Q: What does r²SCAN give for a Mn substitutional on Cu in delafossite copper indium oxide (1 out of 7)?
A: The length of lattice vector a is 3.317 Å, the unit cell dimension c is 17.56 Å, the average bond length at the dopant site (2 nearest neighbors) is 1.901 Å and the volume change per atom is 1.356 %.

Task: estimate the r²SCAN result for 1T-PdSe2 in P-3m1.
Answer: length of lattice vector a 3.758 Å, unit cell dimension c 5.030 Å, density ρ 7.134 g/cc, ⟨dNN⟩ 2.527 Å and shortest interatomic distance 2.527 Å
In the lab, PdSe2 (distorted pyrite-type orthorhombic, Pbca) shows a density of 6.77 g/cm³.

Q: What does r²SCAN give for Zn3Co2Sc3 in P31m?
A: The length of lattice vector a is 6.697 Å and the unit cell dimension c is 3.336 Å.

Task: estimate the r²SCAN result for a Hg substitutional on Al (13-fold site) in Al16Ir7Ti6 in Fm-3m (1 out of 16).
Answer: length of lattice vector a 12.15 Å, average bond length at the dopant site (13 nearest neighbors) 2.911 Å and volume change per atom 1.651 %

Task: estimate the r²SCAN result for GaPd4Y5 in P4/mmm.
Answer: length of lattice vector a 3.515 Å, unit cell dimension c 17.57 Å, density ρ 7.193 g/cc, ⟨dNN⟩ 3.033 Å and shortest interatomic distance 3.018 Å

Q: What does r²SCAN give for Mn substituting for Ti in B2 TiRu in Pm-3m (6.25% Mn)?
A: The length of lattice vector a is 3.065 Å, the average bond length at the dopant site (8 nearest neighbors) is 2.691 Å and the volume change per atom is -0.126 %.

Q: What does r²SCAN give for AuNiPdTi in I-4m2?
A: The length of lattice vector a is 3.861 Å, the unit cell dimension c is 7.706 Å, the density ρ is 11.85 g/cc, the ⟨dNN⟩ is 2.727 Å and the shortest interatomic distance is 2.727 Å.

Task: estimate the r²SCAN result for a Mg substitutional on Li (site 1 of 2) in Li4RbCsAs2 in Pmm2 (1 out of 16).
Answer: length of lattice vector a 4.465 Å, length of lattice vector b 7.089 Å, unit cell dimension c 6.783 Å, average bond length at the dopant site (6 nearest neighbors) 2.699 Å and volume change per atom 3.211 %